Simulation summary

HfCo6Ge6 [P6/mmm], -0.8% biaxial strain in the (10-10) plane by PET-MAD-S 1.6 (machine-learned potential) => V/N 13 Å³ per atom
CuAg6 [No. 12], +5.4% shear strain between [100] and [010] by PET-MAD-S 1.6 (machine-learned potential) => strain energy Es 7.072 meV/atom, shear stress component 2.545 GPa